We ran r²SCAN on rhombohedral CoAlF6 (R-3, rhombohedral) and found that its net magnetic moment μ is 0.50 μB per atom.
When orthorhombic Ti3VRu2Si4 (Amm2, orthorhombic) is calculated with GGA-PBEsol, the net magnetic moment μ is 0.00 μB per atom.
We ran HSE on tetragonal Sm2CrMoO8 (I-4m2, tetragonal) (+1.5% [001] uniaxial strain) and found that its net magnetic moment μ is 1.00 μB per atom.
When IrMn (P4/mmm) (+2.4% shear strain between [110] and [001]) is calculated with r²SCAN, the net magnetic moment μ is 0.00 μB per atom.
When tetragonal GdPd2P2 (I4/mmm, tetragonal) (fixed GdNi2P2 cell) is calculated with r²SCAN, the net magnetic moment μ is 1.40 μB per atom.
We ran r²SCAN on FeTi2BiO6 (I4mm) and found that its net magnetic moment μ is 0.49 μB per atom.
When tetragonal V3Re2Al (P4/mmm, tetragonal) (fixed V3Ta2Al cell) is calculated with GGA-PBEsol, the net magnetic moment μ is 0.09 μB per atom.
We ran r²SCAN on Sc2MnIr3 (P-3m1) and found that its net magnetic moment μ is 0.74 μB per atom.
We ran WC on trigonal Li3CeSb2 (P-3m1, trigonal) ([11-20], [1-100] shear strain component = +3.6%) and found that its net magnetic moment μ is 0.16 μB per atom.
We ran SCAN on MgMnCu4Cd2 (P4/mmm) and found that its net magnetic moment μ is 0.00 μB per atom.
We ran GGA-PBEsol on tetragonal Sc4NiIn3 (P4/mmm, tetragonal) (collinear AFM, moments changing sign from one (100) plane to the next) and found that its net magnetic moment μ is 0.00 μB per atom.
When monoclinic AgNiI4 (C2, monoclinic) ([010], [100] shear strain component = +1.5%) is calculated with GAM, the net magnetic moment μ is 0.00 μB per atom.
When tetragonal Ca2CuAgMnO2S2 (I-4m2, tetragonal) is calculated with HSE, the net magnetic moment μ is 0.52 μB per atom.
When tetragonal Co5Ni2 (I4/mmm, tetragonal) (under 2 GPa) is calculated with r²SCAN, the net magnetic moment μ is 1.47 μB per atom.
We ran GGA-PBEsol on tetragonal AgNi6Au (P4/mmm, tetragonal) and found that its net magnetic moment μ is 0.36 μB per atom.
We ran r²SCAN on tetragonal Pu2SOH2 (P-4m2, tetragonal) and found that its net magnetic moment μ is 1.67 μB per atom.